First-principles data

r²SCAN+rVV10 gives a surface Hf atom (bonded to 6 O, and to C of the adsorbate; 1.3 Å below the adsorbate-free surface's top heavy atom; one of 3 alike) beside intact adsorbed MgCp2 on bare monoclinic HfO2(-111) (coverage 0.76 per nm²) (remark: partly dissociated, with a bond stretched by over 18%) a minimum bond distance r_min(Hf–O) of 2.07 Å, a longest Hf–O bond of 2.25 Å and a Hf(surface)-C(adsorbate) bond distance of 2.57 Å.

r²SCAN on r²SCAN+rVV10 geometries predicts that a Sb atom (in C8H23OSb2Si2; bonded to O and Sb, and to O of the surface) of the adsorbed product of the step O-Sb(OEt)2* + Sb(SiMe3)3 → O-Sb(OEt)(Sb(SiMe3)2)* + SiMe3(OEt) (earlier: Sb(OEt)3 binds at O-H and loses OEt as EtOH) on α-cristobalite SiO₂(101) with 4.9 Q³ silanols/nm² (θ = 0.61 nm⁻²) (remark: the product may have lower forms) has a ground-state QTAIM charge of Sb of 1.34 e.